DFT results

We ran r2SCAN meta-GGA on the (111) surface of Li2BON [Pmmn] and found that its ionization potential is 4.6 eV.
When the (201) surface of CuNiO2 [Cmme] is calculated with r2SCAN+U, the ionization potential is 4.8 eV.
We ran r2SCAN+rVV10 on a (010)-oriented CdZn2TeSe2 surface [No. 9] and found that its ionization potential is 5.7 eV.
We ran r2SCAN meta-GGA on a (010)-oriented K4TlAgS4 surface [No. 23] and found that its ionization potential is 4.0 eV.